First-principles data

When the (100) face of AuAsO4 (I-4, no. 82) (6.0 Å film) is calculated with r2SCAN+D3(BJ), the electron affinity is 6.0 eV.

When the (0001) face of Mg4NiCu2 (R-3m, no. 166) (21.0 Å film) is calculated with HISS, the density of states within about 0.2 eV of the Fermi level is 0.345 states/eV per atom.

When the (100) surface of Fe2Co3Ni2 (C2/m) (11.5 Å film) is calculated with TM, the work function is 4.2 eV.

We ran SCAN+rVV10 on W substituting for Ti in Zr5Ti2N7 (R-3m) (16.7% W) and found that its density of states within about 0.4 eV of the Fermi level is 0.355 states/eV per atom.

We ran r2SCAN meta-GGA on EuCd2Sb2 (P-3m1, no. 164) and found that its volume is 30 Å³ per atom.

We ran DFT (PBEsol) on a (001) film of PbF3 (about 9 Å thick, with Cl for the outermost F) and found that its ionization potential is 7.8 eV.

We ran WC on the (100) face of BaCaGe (Pnma, no. 62) (17.0 Å film) and found that its theoretical band gap is 0.2 eV.

When the (110) face of Ru2Co2CuAl5 (P4/mmm, no. 123) (8.4 Å film) is calculated with DFT (PBEsol), the mean distance to the nearest neighbour is 2.461 Å, the distance between the film's outermost nuclei is 6.601 Å and the shortest distance between two atoms is 2.367 Å.

When Y2Mn3FeGe4 (C222, no. 21) is calculated with SevenNet-0 (machine-learned potential), the bulk modulus is 97 GPa.

We ran HSE06 hybrid DFT on Cd at the Al position in Co2AlSi2 (P-3m1, no. 164) (1 in 9) and found that its density of states within about 0.4 eV of the Fermi level is 0.251 states/eV per atom.

When the (100) surface of MgRh2Ni (I-4m2) (5.6 Å film) is calculated with SevenNet-l3i5 (machine-learned potential), the surface energy is 1.6 J/m².

When a sheet of TaSn3S4Se4 (Pm, no. 6) (1 layer) is calculated with r2SCAN+D3(BJ), the formation energy is -0.6 eV per atom.